The model's 4 Zn atoms bonded to five O in the amorphous InGaZnO4 in a stack of a-Al2O3 on a-InGaZnO4 was studied in PBEsol on HSE06 geometries (remark: atoms' shifts narrowly missed their lab check; one small model of the interface), where its site-averaged Zn 2p XPS binding energy shift from the mean peak position inside the amorphous InGaZnO4 (initial-state approximation) equals -0.09 eV, its lower end of the range of initial-state Zn 2p binding energy shifts from the average line inside the amorphous InGaZnO4 equals -0.41 eV and its highest initial-state Zn 2p binding energy shift with respect to the average inside the a-InGaZnO4 equals 0.15 eV.